Computed values

| crystal | method | fraction of the lattice thermal conductivity from wave-like tunneling at 300 K in r2SCAN with a Hubbard U correction [%] | mode-averaged phonon linewidth normalized by frequency at 300 K in r2SCAN with a Hubbard U correction [%] |
|---|---|---|---|
| mullite-type Bi2Fe2Al2O9 | Boltzmann equation in r²SCAN+U | 7.3 | 1.7 |